Computed values

With DFT (r2SCAN), we obtain for antimony substituting for silicon at the Σ5 (310)[001] symmetric tilt grain boundary in fluorite CoSi<sub>2</sub> (replacing Si at the most open boundary site, coverage of one solute atom per 0.89 nm²) (remark: not checked against measurements) a segregation energy E<sub>seg</sub> (zero: solute substituting in bulk CoSi<sub>2</sub>, negative: bound) of -0.50 eV.